WMoS3Se, free-standing 2D crystal, uniaxially strained in-plane by +2%, normal to a shortest lattice vector by mTASK (remark: doubtful) → ionization potential (IP) 5.87 eV